Cd5S3SeTe (Imm2) was studied in DFT (LDA), where its heat of formation equals -0.56 eV atom⁻¹. CaAgAs (F-43m) was studied in r2SCAN+D3(BJ), where its heat of formation equals -0.70 eV atom⁻¹. Within PET-OMat-S (machine-learned potential), Lu2TeSeH2 (P-6m2) (1 + 1 superlattice) is found to have a heat of formation of -1.21 eV atom⁻¹. Mn5Co (P-62m) was studied in RPA@r2SCAN, where its heat of formation equals 0.01 eV atom⁻¹.